DFT results

Within HSE06 on r2SCAN geometries, a Ga atom (bonded to 5 O at 1.84 to 2.05 Å) in amorphous Ga-Zn oxide (Ga:Zn = 2:1) (defect-free, quenched sample 5) (remark: such values missed their lab check; a learned potential made the glass) is found to have a ⁷¹Ga C_Q of -21.7 MHz.

A Ga atom (bonded to 4 O; to 5 O without the defect; 2.06 Å from the defect) at an O vacancy with one H 2.9 Å away (charge -1; as H on metal; the missing O was bonded to 3 Ga; the metals nearest to the vacant site are Ga at 1.5 Å, Ga at 1.6 Å, Ga at 2.1 Å, Ga at 3.1 Å and Ga at 3.5 Å) in amorphous oxide of Ga and Zn in the atomic ratio 5:1 was studied in r2SCAN (remark: such values missed their lab check; a learned potential made the glass; metals trap two of the electrons), where its ⁷¹Ga C_Q equals -23.8 MHz and its quadrupole asymmetry parameter η equals 0.43.

Within r2SCAN, a Ga atom (bonded to 5 O; 3.93 Å from the defect) at an O vacancy holding one H (charge -1; as H on metal; the missing O was bonded to 4 Ga; nearest metals Ga at 1.4 Å, Ga at 1.8 Å, Ga at 2.3 Å, Ga at 2.5 Å and Ga at 3.3 Å) in amorphous oxide of In and Ga in the atomic ratio 1:5 (remark: such values missed their lab check; a learned potential made the glass; it may ionize in a larger cell; metals trap two of the electrons, and in HSE06 such forms are almost never as stable as charge +1) is found to have a ⁷¹Ga C_Q of 26.2 MHz and a quadrupole asymmetry parameter η of 0.43.